{"formula": "MoCr2NbN4", "sg": "No. 25", "xc": "DFT-PBEsol", "a [Å]": 2.782, "lattice parameter b [Å]": 5.444, "c [Å]": 4.807, "density [g/cm^3]": 7.959, "average nearest-neighbor distance [Å]": 2.084}
{"formula": "TaTiBa2O6", "sg": "No. 123", "case": "uniaxial strain ε = +2.4% along [001]", "xc": "DFT-r2SCAN", "a [Å]": 4.031, "c [Å]": 8.317, "density [g/cm^3]": 7.366, "average nearest-neighbor distance [Å]": 2.178, "distance from oxygen to the closest atom in its first coordination shell [Å]": 2.016, "maximum distance from O to its first-shell neighbors [Å]": 2.128}
{"formula": "TiGeO4", "sg": "Cmmm", "xc": "DFT-PBEsol", "a [Å]": 6.403, "lattice parameter b [Å]": 6.429, "c [Å]": 2.894, "density [g/cm^3]": 5.144, "average nearest-neighbor distance [Å]": 1.912}
{"formula": "Ta2SbAsO10", "sg": "No. 6", "case": "at a pressure of 10 GPa", "xc": "DFT-PBE", "a [Å]": 3.799, "lattice parameter b [Å]": 3.736, "c [Å]": 12.70, "density [g/cm^3]": 6.619, "average nearest-neighbor distance [Å]": 1.860}
{"formula": "δ′-NbN", "sg": "No. 194", "observed": "a = 2.968, c = 5.549 Å (δ', anti-NiAs type, 298 K); NbN (fcc, Fm-3m): density = 8.47 g/cm³", "xc": "DFT-r2SCAN", "a [Å]": 2.926, "c [Å]": 5.847, "density [g/cm^3]": 8.189, "average nearest-neighbor distance [Å]": 2.234, "distance from niobium to the closest atom in its first coordination shell [Å]": 2.234, "maximum distance from Nb to its first-shell neighbors [Å]": 2.234}
{"formula": "Hf2TiNbN4", "sg": "Pmn21", "case": "-2% biaxial strain in the (001) plane", "xc": "DFT-PBE", "a [Å]": 3.001, "lattice parameter b [Å]": 10.60, "c [Å]": 5.356, "density [g/cm^3]": 10.79, "average nearest-neighbor distance [Å]": 2.173, "distance from titanium to the closest atom in its first coordination shell [Å]": 2.143}
{"formula": "V2PbLiF9", "sg": "No. 15", "xc": "PBE+U", "a [Å]": 6.795, "lattice parameter b [Å]": 13.95, "c [Å]": 7.685, "conventional unit-cell parameter β [degrees]": 90.30}
{"formula": "2H-InAgO2", "case": "biaxially strained by -1% in the (0001) plane", "xc": "DFT-PBE", "a [Å]": 3.306, "c [Å]": 12.79, "density [g/cm^3]": 6.984, "average nearest-neighbor distance [Å]": 2.125, "distance from oxygen to the closest atom in its first coordination shell [Å]": 2.099, "maximum distance from O to its first-shell neighbors [Å]": 2.202}
{"formula": "InLiO2", "sg": "No. 123", "case": "P4/mmm before relaxation", "xc": "DFT-r2SCAN", "a [Å]": 3.754, "c [Å]": 2.893, "density [g/cm^3]": 6.261, "average nearest-neighbor distance [Å]": 2.000, "shortest distance between indium and a neighbouring atom [Å]": 2.370}
{"formula": "Pb8HgAu", "sg": "No. 21", "case": "biaxially strained by -1.5% in the (010) plane", "xc": "DFT-PBE", "a [Å]": 7.136, "lattice parameter b [Å]": 12.59, "c [Å]": 6.859, "density [g/cm^3]": 11.08, "average nearest-neighbor distance [Å]": 3.013, "distance from mercury to the closest atom in its first coordination shell [Å]": 3.087}
{"formula": "ordered Mg0.5Zn0.5O", "sg": "No. 156", "case": "P3m1 atomic arrangement with 50% mixed pairs", "xc": "DFT-PBE", "a [Å]": 3.300, "c [Å]": 15.63, "density [g/cm^3]": 4.114, "average nearest-neighbor distance [Å]": 1.996}
{"formula": "HfWSbP", "sg": "Imm2", "case": "+1.2% biaxial strain in the (001) plane", "xc": "DFT-PBE", "a [Å]": 3.465, "lattice parameter b [Å]": 3.697, "c [Å]": 11.93, "density [g/cm^3]": 11.19, "average nearest-neighbor distance [Å]": 2.599, "distance from antimony to the closest atom in its first coordination shell [Å]": 2.781}
{"formula": "InMn2NaTe4", "sg": "No. 121", "case": "uniaxial strain ε = +3% along [110]", "xc": "DFT-PBE", "a [Å]": 6.719, "c [Å]": 12.38, "density [g/cm^3]": 4.509, "average nearest-neighbor distance [Å]": 2.786, "distance from sodium to the closest atom in its first coordination shell [Å]": 3.050, "maximum distance from Na to its first-shell neighbors [Å]": 3.053}
{"formula": "AgLiSe", "sg": "No. 4", "xc": "DFT-PBEsol", "a [Å]": 4.105, "lattice parameter b [Å]": 7.865, "c [Å]": 6.751, "density [g/cm^3]": 5.907, "average nearest-neighbor distance [Å]": 2.631, "conventional unit-cell parameter β [degrees]": 91.47}
{"formula": "Cs", "sg": "Im-3m", "observed": "a = 6.14 Å (bcc, 263 K), density = 1.91 g/cm³ (bcc)", "xc": "DFT-PBEsol", "a [Å]": 6.006, "density [g/cm^3]": 2.037, "average nearest-neighbor distance [Å]": 5.202}
{"formula": "MgCoO2", "sg": "Cm", "case": "-0.5% biaxial strain in the (100) plane", "xc": "DFT-PBE", "a [Å]": 5.686, "lattice parameter b [Å]": 3.258, "c [Å]": 5.129, "density [g/cm^3]": 4.028, "average nearest-neighbor distance [Å]": 1.955, "distance from cobalt to the closest atom in its first coordination shell [Å]": 1.951}